Simulation summary

Within r2SCAN meta-GGA, Ge1 In4 in C2/m is found to have an ω$_{p}$ of 8.44 eV, a root-mean-square Fermi velocity of 13.3 ×10⁵ m/s, a product of resistivity and mean free path of 9.63 ×10⁻¹⁶ Ω m², a lowest free-carrier plasma energy of 7.98 eV, a maximum plasma frequency of 8.67 eV and a resistivity × MFP along the best axis of 9.05 ×10⁻¹⁶ Ω m².
Within r2SCAN meta-GGA, SrIrCu2 in R-3m is found to have an ω$_{p}$ of 4.00 eV, a root-mean-square Fermi velocity of 4.85 ×10⁵ m/s, a product of resistivity and mean free path of 16.0 ×10⁻¹⁶ Ω m², a lowest free-carrier plasma energy of 2.66 eV, a maximum plasma frequency of 4.52 eV and a resistivity × MFP along the best axis of 12.1 ×10⁻¹⁶ Ω m².
Ag1 Cl6 Mn1 Sr1 in P$\bar{3}$1c was studied in r2SCAN+U+rVV10, where its ω$_{p}$ equals 1.27 eV, its root-mean-square Fermi velocity equals 2.62 ×10⁵ m/s, its product of resistivity and mean free path equals 85.6 ×10⁻¹⁶ Ω m², its lowest free-carrier plasma energy equals 1.07 eV, its maximum plasma frequency equals 1.60 eV and its resistivity × MFP along the best axis equals 58.4 ×10⁻¹⁶ Ω m².
BaLa5Zn6 in Cmmm was studied in r2SCAN meta-GGA, where its ω$_{p}$ equals 3.58 eV, its root-mean-square Fermi velocity equals 3.90 ×10⁵ m/s, its product of resistivity and mean free path equals 17.2 ×10⁻¹⁶ Ω m², its lowest free-carrier plasma energy equals 3.34 eV, its maximum plasma frequency equals 3.83 eV and its resistivity × MFP along the best axis equals 15.7 ×10⁻¹⁶ Ω m².
Sc2Cu2Bi in P4/mbm was studied in r2SCAN meta-GGA, where its ω$_{p}$ equals 3.09 eV, its root-mean-square Fermi velocity equals 4.90 ×10⁵ m/s, its product of resistivity and mean free path equals 26.2 ×10⁻¹⁶ Ω m², its lowest free-carrier plasma energy equals 2.47 eV, its maximum plasma frequency equals 4.06 eV and its resistivity × MFP along the best axis equals 14.0 ×10⁻¹⁶ Ω m².
Within r2SCAN meta-GGA, Ag1 Mn2 Zn9 in P4/mmm is found to have an ω$_{p}$ of 3.82 eV, a root-mean-square Fermi velocity of 5.06 ×10⁵ m/s, a product of resistivity and mean free path of 19.1 ×10⁻¹⁶ Ω m², a lowest free-carrier plasma energy of 3.50 eV, a maximum plasma frequency of 3.97 eV and a resistivity × MFP along the best axis of 18.5 ×10⁻¹⁶ Ω m².
Within r2SCAN meta-GGA, Cu2 Nb3 Se6 in Cmc2$_{1}$ is found to have an ω$_{p}$ of 2.10 eV, a root-mean-square Fermi velocity of 3.19 ×10⁵ m/s, a product of resistivity and mean free path of 37.0 ×10⁻¹⁶ Ω m², a lowest free-carrier plasma energy of 1.69 eV, a maximum plasma frequency of 2.45 eV and a resistivity × MFP along the best axis of 28.0 ×10⁻¹⁶ Ω m².
Within r2SCAN meta-GGA, Al1 Ir1 Ti2 in F$\bar{4}$3m is found to have an ω$_{p}$ of 2.75 eV, a root-mean-square Fermi velocity of 2.80 ×10⁵ m/s, a product of resistivity and mean free path of 19.7 ×10⁻¹⁶ Ω m² and a current spin polarization of 100 %.
As2 La6 P1 S3 in C2/m was studied in r2SCAN+rVV10, where its ω$_{p}$ equals 3.91 eV, its root-mean-square Fermi velocity equals 6.64 ×10⁵ m/s, its product of resistivity and mean free path equals 22.2 ×10⁻¹⁶ Ω m², its lowest free-carrier plasma energy equals 3.77 eV, its maximum plasma frequency equals 4.18 eV and its resistivity × MFP along the best axis equals 19.8 ×10⁻¹⁶ Ω m².
Within r2SCAN meta-GGA, YCu8In3 in R3m is found to have an ω$_{p}$ of 3.68 eV, a root-mean-square Fermi velocity of 6.45 ×10⁵ m/s, a product of resistivity and mean free path of 24.6 ×10⁻¹⁶ Ω m², a lowest free-carrier plasma energy of 3.40 eV, a maximum plasma frequency of 3.82 eV and a resistivity × MFP along the best axis of 23.1 ×10⁻¹⁶ Ω m².
Mg2Ir3Ge2 in R-3m was studied in r2SCAN meta-GGA, where its ω$_{p}$ equals 4.97 eV, its root-mean-square Fermi velocity equals 5.67 ×10⁵ m/s, its product of resistivity and mean free path equals 13.7 ×10⁻¹⁶ Ω m², its lowest free-carrier plasma energy equals 2.01 eV, its maximum plasma frequency equals 5.91 eV and its resistivity × MFP along the best axis equals 10.1 ×10⁻¹⁶ Ω m².
Pd1 Ru1 Sc1 Sn1 in F$\bar{4}$3m was studied in r2SCAN meta-GGA, where its ω$_{p}$ equals 4.58 eV, its root-mean-square Fermi velocity equals 4.24 ×10⁵ m/s, its product of resistivity and mean free path equals 10.5 ×10⁻¹⁶ Ω m² and its current spin polarization equals 10 %.
Within r2SCAN meta-GGA, Ge4 Pt4 Sc3 in Immm is found to have an ω$_{p}$ of 2.82 eV, a root-mean-square Fermi velocity of 3.94 ×10⁵ m/s, a product of resistivity and mean free path of 26.8 ×10⁻¹⁶ Ω m², a lowest free-carrier plasma energy of 2.08 eV, a maximum plasma frequency of 3.48 eV and a resistivity × MFP along the best axis of 20.0 ×10⁻¹⁶ Ω m².
Within r2SCAN meta-GGA, Fe1 Rh5 in Cmmm is found to have an ω$_{p}$ of 4.13 eV, a root-mean-square Fermi velocity of 2.97 ×10⁵ m/s, a product of resistivity and mean free path of 9.59 ×10⁻¹⁶ Ω m², a lowest free-carrier plasma energy of 3.77 eV, a maximum plasma frequency of 4.50 eV and a resistivity × MFP along the best axis of 8.23 ×10⁻¹⁶ Ω m².
Within r2SCAN meta-GGA, RhIrZn6 in Pmm2 is found to have an ω$_{p}$ of 5.16 eV, a root-mean-square Fermi velocity of 6.28 ×10⁵ m/s, a product of resistivity and mean free path of 12.2 ×10⁻¹⁶ Ω m², a lowest free-carrier plasma energy of 4.04 eV, a maximum plasma frequency of 6.20 eV and a resistivity × MFP along the best axis of 8.93 ×10⁻¹⁶ Ω m².
Within r2SCAN meta-GGA, O6 Sb1 Sr2 Zn1 in P2$_{1}$/c is found to have an ω$_{p}$ of 1.85 eV, a root-mean-square Fermi velocity of 1.77 ×10⁵ m/s, a product of resistivity and mean free path of 27.2 ×10⁻¹⁶ Ω m², a lowest free-carrier plasma energy of 1.79 eV, a maximum plasma frequency of 1.92 eV and a resistivity × MFP along the best axis of 26.4 ×10⁻¹⁶ Ω m².
Ti1 Zr1 in Amm2 was studied in r2SCAN meta-GGA, where its ω$_{p}$ equals 2.31 eV, its root-mean-square Fermi velocity equals 2.27 ×10⁵ m/s, its product of resistivity and mean free path equals 23.0 ×10⁻¹⁶ Ω m², its lowest free-carrier plasma energy equals 2.08 eV, its maximum plasma frequency equals 2.47 eV and its resistivity × MFP along the best axis equals 19.8 ×10⁻¹⁶ Ω m².
Ag6 Al6 Ca1 in Immm was studied in r2SCAN meta-GGA, where its ω$_{p}$ equals 4.67 eV, its root-mean-square Fermi velocity equals 8.17 ×10⁵ m/s, its product of resistivity and mean free path equals 19.3 ×10⁻¹⁶ Ω m², its lowest free-carrier plasma energy equals 4.54 eV, its maximum plasma frequency equals 4.77 eV and its resistivity × MFP along the best axis equals 18.9 ×10⁻¹⁶ Ω m².
As1 Ti2 Zr1 in Cmcm was studied in r2SCAN meta-GGA, where its ω$_{p}$ equals 2.73 eV, its root-mean-square Fermi velocity equals 2.78 ×10⁵ m/s, its product of resistivity and mean free path equals 19.6 ×10⁻¹⁶ Ω m², its lowest free-carrier plasma energy equals 2.00 eV, its maximum plasma frequency equals 3.62 eV and its resistivity × MFP along the best axis equals 11.9 ×10⁻¹⁶ Ω m².
Ga1 La2 Sb1 in Cmcm was studied in r2SCAN+rVV10, where its ω$_{p}$ equals 1.99 eV, its root-mean-square Fermi velocity equals 3.27 ×10⁵ m/s, its product of resistivity and mean free path equals 42.9 ×10⁻¹⁶ Ω m², its lowest free-carrier plasma energy equals 0.74 eV, its maximum plasma frequency equals 2.45 eV and its resistivity × MFP along the best axis equals 29.0 ×10⁻¹⁶ Ω m².
Rh1 Se4 Ti2 in C2/m was studied in r2SCAN meta-GGA, where its ω$_{p}$ equals 2.69 eV, its root-mean-square Fermi velocity equals 3.17 ×10⁵ m/s, its product of resistivity and mean free path equals 23.3 ×10⁻¹⁶ Ω m², its lowest free-carrier plasma energy equals 2.38 eV, its maximum plasma frequency equals 3.08 eV and its resistivity × MFP along the best axis equals 18.8 ×10⁻¹⁶ Ω m².
Zr5Au4In in P4/mmm was studied in r2SCAN meta-GGA, where its ω$_{p}$ equals 5.15 eV, its root-mean-square Fermi velocity equals 4.81 ×10⁵ m/s, its product of resistivity and mean free path equals 9.65 ×10⁻¹⁶ Ω m², its lowest free-carrier plasma energy equals 4.03 eV, its maximum plasma frequency equals 5.63 eV and its resistivity × MFP along the best axis equals 7.99 ×10⁻¹⁶ Ω m².
Within r2SCAN meta-GGA, Al1 Mg1 Pt2 in Fm$\bar{3}$m is found to have an ω$_{p}$ of 7.98 eV, a root-mean-square Fermi velocity of 9.94 ×10⁵ m/s and a product of resistivity and mean free path of 7.88 ×10⁻¹⁶ Ω m².
Within r2SCAN meta-GGA, Au1 La4 Sn8 in Pmm2 is found to have an ω$_{p}$ of 3.25 eV, a root-mean-square Fermi velocity of 5.74 ×10⁵ m/s, a product of resistivity and mean free path of 30.0 ×10⁻¹⁶ Ω m², a lowest free-carrier plasma energy of 1.16 eV, a maximum plasma frequency of 4.18 eV and a resistivity × MFP along the best axis of 18.5 ×10⁻¹⁶ Ω m².
Within r2SCAN meta-GGA, Ga2 Mg3 Sr1 in C2/m is found to have an ω$_{p}$ of 3.75 eV, a root-mean-square Fermi velocity of 6.19 ×10⁵ m/s, a product of resistivity and mean free path of 22.8 ×10⁻¹⁶ Ω m², a lowest free-carrier plasma energy of 2.70 eV, a maximum plasma frequency of 4.43 eV and a resistivity × MFP along the best axis of 16.7 ×10⁻¹⁶ Ω m².
Al1 Pt2 Sc4 in R$\bar{3}$m was studied in r2SCAN meta-GGA, where its ω$_{p}$ equals 2.42 eV, its root-mean-square Fermi velocity equals 2.63 ×10⁵ m/s, its product of resistivity and mean free path equals 23.7 ×10⁻¹⁶ Ω m², its lowest free-carrier plasma energy equals 2.14 eV, its maximum plasma frequency equals 2.55 eV and its resistivity × MFP along the best axis equals 22.0 ×10⁻¹⁶ Ω m².
N1 Ta1 Ti1 in P3m1 was studied in r2SCAN meta-GGA, where its ω$_{p}$ equals 3.37 eV, its root-mean-square Fermi velocity equals 4.70 ×10⁵ m/s, its product of resistivity and mean free path equals 21.8 ×10⁻¹⁶ Ω m², its lowest free-carrier plasma energy equals 3.13 eV, its maximum plasma frequency equals 3.79 eV and its resistivity × MFP along the best axis equals 18.4 ×10⁻¹⁶ Ω m².
Ga6 Ir1 La1 in P4/mmm was studied in r2SCAN meta-GGA, where its ω$_{p}$ equals 4.94 eV, its root-mean-square Fermi velocity equals 7.21 ×10⁵ m/s, its product of resistivity and mean free path equals 15.3 ×10⁻¹⁶ Ω m², its lowest free-carrier plasma energy equals 4.24 eV, its maximum plasma frequency equals 5.25 eV and its resistivity × MFP along the best axis equals 13.3 ×10⁻¹⁶ Ω m².
Ca3 Cd2 In1 in Cmmm was studied in r2SCAN meta-GGA, where its ω$_{p}$ equals 5.66 eV, its root-mean-square Fermi velocity equals 7.91 ×10⁵ m/s, its product of resistivity and mean free path equals 12.9 ×10⁻¹⁶ Ω m², its lowest free-carrier plasma energy equals 5.56 eV, its maximum plasma frequency equals 5.74 eV and its resistivity × MFP along the best axis equals 12.2 ×10⁻¹⁶ Ω m².
Sc2S in P63/mmc was studied in r2SCAN meta-GGA, where its ω$_{p}$ equals 2.38 eV, its root-mean-square Fermi velocity equals 2.56 ×10⁵ m/s, its product of resistivity and mean free path equals 24.7 ×10⁻¹⁶ Ω m², its lowest free-carrier plasma energy equals 2.33 eV, its maximum plasma frequency equals 2.47 eV and its resistivity × MFP along the best axis equals 23.4 ×10⁻¹⁶ Ω m².
Co1 Ga1 Rh1 Sc1 in F$\bar{4}$3m was studied in r2SCAN meta-GGA, where its ω$_{p}$ equals 2.82 eV, its root-mean-square Fermi velocity equals 4.05 ×10⁵ m/s and its product of resistivity and mean free path equals 28.1 ×10⁻¹⁶ Ω m².
SrNi6Ge4 in P-6m2 was studied in r2SCAN meta-GGA, where its ω$_{p}$ equals 3.02 eV, its root-mean-square Fermi velocity equals 3.07 ×10⁵ m/s, its product of resistivity and mean free path equals 18.4 ×10⁻¹⁶ Ω m², its lowest free-carrier plasma energy equals 2.55 eV, its maximum plasma frequency equals 3.79 eV and its resistivity × MFP along the best axis equals 12.5 ×10⁻¹⁶ Ω m².